DFT results

CrPS3Te, Zn substituting for Cr in a sheet, 1 in 6 by HSE06 => theoretical widest band gap in the vicinity of the Fermi level 1.309 eV, theoretical E_LUMO − E_HOMO 0.553 eV, net spin magnetization integrated over the cell 14 μ_B, maximum atom-resolved spin moment 3.055 μ_B
Al3BP2As2 [Pmm2], Sn substituting for Al (next to 4 As), 1 in 12 by PBEsol => theoretical widest band gap in the vicinity of the Fermi level 0.581 eV, theoretical E_LUMO − E_HOMO 0.000 eV
BeInAlSe4 [I-4, no. 82], tin on the indium site, 1/8 substitution by HSE06 => theoretical widest band gap in the vicinity of the Fermi level 1.663 eV, theoretical E_LUMO − E_HOMO 0.000 eV
GaAl7Sb8 [P1, no. 1] by TASK => theoretical widest band gap in the vicinity of the Fermi level 1.822 eV, theoretical E_LUMO − E_HOMO 1.822 eV
Hg3Zn3SeTe5 [Pm, no. 6], gold on the mercury site (site 3 of 3), 1/6 substitution by HSE06 => theoretical widest band gap in the vicinity of the Fermi level 0.329 eV, theoretical E_LUMO − E_HOMO 0.000 eV
Ga7AlP2As6 [R3m, no. 160] by r2SCAN => theoretical widest band gap in the vicinity of the Fermi level 1.288 eV, theoretical E_LUMO − E_HOMO 1.288 eV
BeCdSe2 [Pmn21], Mg substituting for Be, 1 in 8 by PBEsol => theoretical widest band gap in the vicinity of the Fermi level 1.380 eV, theoretical E_LUMO − E_HOMO 1.380 eV
PbSnS2 [P-1], Au substituting for Sn, 1 in 8 by r2SCAN+SOC (remark: doubtful: the cells may differ in a second way, such as a distortion that only some of them made, so their differences needn't come from the stated change) => theoretical widest band gap in the vicinity of the Fermi level 0.462 eV [measured: undoped PbSnS2 (Pnma): optical gap = 1.05 eV]
KAgCl3 [C2/c, no. 15] by vdW-DF => theoretical widest band gap in the vicinity of the Fermi level 3.133 eV, theoretical E_LUMO − E_HOMO 0.000 eV
In6GaPAs6 [Imm2] by HSE06 => theoretical widest band gap in the vicinity of the Fermi level 0.548 eV, theoretical E_LUMO − E_HOMO 0.548 eV
InGa3P2As2 [Pmm2, no. 25], neutral hydrogen interstitial, periodic cell with 32 atoms by HSE06 => theoretical widest band gap in the vicinity of the Fermi level 1.188 eV, theoretical E_LUMO − E_HOMO 0.000 eV
Sr2HfTe4 [Pbam, no. 55], neutral tellurium vacancy defect (5-fold site), periodic cell with 28 atoms by HSE06 => theoretical widest band gap in the vicinity of the Fermi level 0.921 eV, theoretical E_LUMO − E_HOMO 0.000 eV, net spin magnetization integrated over the cell 1.995 μ_B, maximum atom-resolved spin moment 0.280 μ_B